Calculated properties

r2SCAN+rVV10//rev-vdW-DF2 predicts that MoOF* dissociation to MoF* + O* at the (110) surface of molybdenum (remark: this method puts whole depositions too far uphill) has a reaction energy at infinite separation of the adsorbed species of -0.15 eV.
HSE06-D3(BJ)//r2SCAN+rVV10 gives the reaction H* → H(g) (desorption of a radical) at a surface Si atom at a step's edge on 4H-SiC(000-1) with bilayer steps and an adsorbed H layer (A = 2.62 nm² per surface cell) (remark: not checked against measurements) a reaction energy for desorption of 3.93 eV.
harmonic transition-state theory on rev-vdW-DF2 gives the reaction CH3CH2CH3* → CH3CH2CH2* + H* on Co(0001) (remark: this method missed its lab check on barriers) a base-10 logarithm of the forward reaction rate constant in s⁻¹ at 200 °C of 4.3, a base-10 logarithm of the forward reaction rate constant in s⁻¹ at 300 °C of 5.6, a base-10 logarithm of the forward reaction rate constant in s⁻¹ at 400 °C of 6.6, a log₁₀(k_−1/s⁻¹), reverse step, per site with θ = 1 for each reacting adsorbate, T = 300 °C of 5.7 and a log10 of the reaction probability per incident gas molecule at 300 °C of -6.7.
optB88-vdW//r2SCAN+rVV10 predicts that an inhibitor layer of butylamine (bound by BuNH2 → C4H10N* + ½ H2) on clean (111) surface of copper (A = 1.48 nm² per cell) (remark: r2SCAN+rVV10 missed its lab check on layers' densities and losses; the full layer is unfavourable at 200 °C and 100 Pa) has a reaction energy per additional molecule on increasing the coverage from 5.4 to 6.1 nm⁻² of -0.22 eV and a reaction energy per additional molecule on increasing the coverage from 6.1 to 6.7 nm⁻² of 2.57 eV.
rev-vdW-DF2//r2SCAN+rVV10 gives the reaction Ru(chd)(CO)3 → C9H7O3Ru* + H* (by C-H scission; Ru(chd)(CO)3 = tricarbonyl(1,3-cyclohexadiene)ruthenium) at a full inhibitor layer of acetylacetone (enol) (bound by Hacac → C5H7O2* + ½ H2; 2.5 per nm²), less one molecule per cell, on bare Ru(0001) (1.57 nm² cell) (remark: not checked against measurements) a ΔE‡ relative to the separated reactants of -1.41 eV, an activation energy Ea referenced to the adsorbed state of 1.19 eV, a shift of the transition-state energy by the inhibitor, inhibited less uninhibited surface, each at its best site of 0.99 eV and a ΔE_rxn (separated reactants → adsorbed products) of -2.10 eV.
LAK on r2SCAN geometries predicts that an O atom (bonded to 3 In; 2.75 Å from the defect) at an O vacancy holding one H (charge +1; as H on metal; the missing O was bonded to 1 In and 3 Ga; nearest metals Ga at 2.0 Å, Ga at 2.3 Å, Ga at 2.4 Å, In at 2.5 Å and Ga at 3.7 Å) in amorphous form of InGaZnO4 (remark: such values missed their lab check; a learned potential made the glass) has a ¹⁷O C_Q of 4.02 MHz.
r2SCAN gives substitutional F on the O site in amorphous In-Zn-O (In:Zn = 1:1) (remark: a learned potential made the glass; not checked against measurements; the sites that gave a value needn't be typical) a site-to-site spread (1σ) in the reaction energy of filling V_O from ½F2 (empty q = 0, filled q = +1, EF at the CBM) of 0.36 eV.
r2SCAN predicts that an In atom (bonded to 6 O at 2.07 to 2.25 Å) in amorphous indium-zinc oxide (1:3 In:Zn) (no defects, quench #1) (remark: such values missed their lab check, which had only other elements; a learned potential made the glass) has a C_Q(¹¹⁵In) of -212 MHz and an EFG asymmetry parameter η of 0.82.
PBE0-D3(BJ)//ωB97X-D3(BJ) gives the reactant complex of the gas-phase ligand exchange Ru(C2H5)Cp(CO)2 + AlH3 → RuH(C2H5)(CO)2 + AlH2Cp (multiplicity: singlet) (remark: not checked against measurements) an enthalpy at 298 K with respect to the infinitely separated reactants of -50.0 kJ mol⁻¹.
rev-vdW-DF2//r2SCAN+rVV10 gives the reaction NH2* + ethanedithiol → C2H5S2* + NH3 (ethanedithiol = 1,2-ethanedithiol) on amorphous Si3N4, surface groups: 4.3 NH2/nm² + 4.3 NH/nm² (A = 1.16 nm² per cell) (remark: not checked against measurements; its edge-sharing tetrahedra may be unusually reactive; one patch of a glass that a learned potential made; the gaseous product is hardly bound there; the slab has a lower form) a ΔE_rxn (separated reactants → adsorbed products) of 0.05 eV.
r2SCAN-D4//ωB97X-D3(BJ) gives the gas-phase dissociative ionization e⁻ + SiMe2(NMe2) → SiMe(NMe2) + CH3⁺ + 2 e⁻ (remark: not checked against measurements) a thermodynamic threshold (T = 0 K) of 12.26 eV.
HSE06 gives Cr replacing Hf in monoclinic HfO2 (charge -2, spin 2, about C1 symmetry, nucleus: O with 2 Hf at 1.97 to 2.08 Å and 1 Cr at 1.98 Å, 1.98 Å from the atom with the most spin) a PAW-sphere p spin population of the atom of 0.002 electrons.
r2SCAN+rVV10 predicts that the reaction Mg-O + H2O → Mg-OH + H-O of one molecule with one Mg-O bond in amorphous MgSiO3 network (at one 1.97 Å bond picked for a low transition state and for a low product, with the attacked Mg bonded to 4 O, and the leaving O to 1 Si and 2 Mg at angles of 91° and 141° to the bond) (remark: barely checked against measurements; a learned potential made the glass; other bonds change too; probably about 0.2 eV too low, to judge by coupled cluster on molecules; the search is unsure in glasses with a metal; the attacked bond doesn't fully break; a higher saddle may lie on the way) has a transition state energy ETS (referenced to the free gas and pristine glass) of -0.76 eV and a barrier height from the molecule's lowest-energy configuration adjacent to the bond of 0.83 eV.
r2SCAN+rVV10 + transition-state theory with a kT/h prefactor gives three-coordinated Si defect (2 × Si, 1 × O neighbors) near the interface of Si(001) with SiO2 (1.2 Å into the Si from interface 1, total charge 0, reaction: Si• + H2S → Si-SH + H) (remark: one path at one site in one model; the bonds that change differ from those named; the released atom ends up bonded, not free; not checked against measurements) a log10 k_−1 (k_−1 in s⁻¹, reverse step, ZPE-corrected) at 125 °C of 1.3 and a log10 k_−1 (k_−1 in s⁻¹, reverse step, ZPE-corrected) at 400 °C of 6.3.
ωB97X-D3(BJ) gives gaseous Ag(C2H4)⁻ (singlet, in loosely held pieces, anion of: (ethylene)silver) a zero-point vibrational energy of 1.394 eV, a minimum harmonic frequency ω_min of 39 cm⁻¹ and a highest harmonic vibrational frequency of 3233 cm⁻¹.
CCSD(T)//PBE0-D3(BJ) gives the gas-phase reaction SnMe3(O2CH) → SnHMe3 + CO2 (remark: not checked against measurements) a ΔH(298 K) of reaction of 50.5 kJ mol⁻¹.
r2SCAN-D4//ωB97X-D3(BJ) gives (SiCl3)2O → SiCl3O + SiCl3 (gas phase) (parent molecule: hexachlorodisiloxane) (remark: not checked against measurements) a BDE at 0 K of 5.55 eV.
optB88-vdW//r2SCAN+rVV10 gives the reaction [S]* + ZrCl4 → Cl* + [S]ZrCl3* at a full inhibitor layer of butanethiol (bound by BuSH → C4H9* + S* + ½ H2; 2.7 per nm²) on clean (110) surface of tungsten (A = 1.48 nm² per cell) (remark: not checked against measurements) a ΔE_rxn (separated reactants → adsorbed products) of -0.81 eV and a reaction energy between isolated reactants and isolated products of 3.81 eV.
PBEsol gives diffusion of the Al self-interstitial along the coincidence interface of Al3Sc(111) with N-terminated WC-type TaN(0001) (lattices matched 1:4 by surface cells, in-plane rotation 0°, TaN lattice strained to fit by -1.6% and -1.6%) (remark: the same calculation in r2SCAN missed its lab check; an idealized interface) an Em along [10-1] of 0.14 eV, an Em along [-12-1] of 0.14 eV, a lowest activation energy for migration along the boundary minus that in the bulk of 0.10 eV and a migration barrier in the easiest direction minus the bulk's, plus the segregation energy of -0.47 eV.
HSE06 + transition-state theory with a kT/h prefactor predicts that an N dangling bond (backed by two Si) near the interface of Si3N4 on the polar faces of Al0.25Ga0.75N (3.3 Å into the amorphous Si3N4 from interface 2, the N face, (000-1), of Al0.25Ga0.75N against Si3N4, total charge +1, reaction: N-H + H on an anion → bare N + H2) (remark: one path at one site in one model; the bonds that change differ from those named; an end point may not be fully relaxed; more than one step, with one saddle converged; a lower spin state wasn't relaxed; not checked against measurements) has a log10 of the zero-point-energy-corrected forward reaction frequency in Hz (s⁻¹) at 125 °C of -37.8 and a log10 of the zero-point-energy-corrected forward reaction frequency in Hz (s⁻¹) at 400 °C of -16.9.
DD-r2SCAN gives an O vacancy adjacent to an O vacancy in monoclinic Ga2O3 (3-fold Ga-coordinated O site (mean distance 1.91 Å) and 4-fold Ga-coordinated O site (mean distance 2.01 Å), total magnetic moment 1 μB for q = +3 and 0 μB for q = +2, metastable configuration for q = +2) (remark: one charge is never the lowest (negative U); the pair isn't bound at some charges; such barriers missed their lab check, and real ones can be far lower) a classical thermal barrier for electron capture from the 1D configuration-coordinate model, starting charge state +3 of 1.02 eV and an activation barrier for capture of an electron at charge +3, Marcus model of 0.41 eV.
r2SCAN+rVV10 predicts that wurtzite-type Al0.67Sc0.33N doped with silicon on 8.33% of the cation sites and carbon on 8.33% of the anion sites (fully relaxed Al28Sc16Si4C4N44 supercell, one special quasi-random structure) (remark: this method missed its lab check) has a high-frequency dielectric constant perpendicular to the c axis of 5.25 and a high-frequency dielectric constant parallel to the c axis of 5.55.
scalar-relativistic ωB97M-V gives an isolated neutral P–Cu atom pair (lowest-energy state found, with respect to the isolated atoms) (remark: not checked against measurements) an interatomic potential at 1.8 Å of -1.371 eV and an interatomic potential at 2 Å of -2.184 eV.
HSE06-D3(BJ)//r2SCAN+rVV10 gives the reaction O-[C3H9Si]* + HfCl4 → O-HfCl3* + [C3H9Si]Cl at a full inhibitor layer of (dimethylamino)trimethylsilane (bound by SiMe3(NMe2) + H* → SiC3H9* + C2H7N; 2.7 per nm²) on non-crystalline Al2O3 with 7.2 surface OH groups per square nanometer (A = 1.11 nm² per cell) (remark: not checked against measurements; one patch of a glass that a learned potential made; the slab has a lower form) a ΔE‡ relative to the separated reactants of 0.35 eV, an activation energy Ea referenced to the adsorbed state of 1.28 eV, a ΔE_rxn (separated reactants → adsorbed products) of -0.56 eV and a reaction energy between isolated reactants and isolated products of -0.92 eV.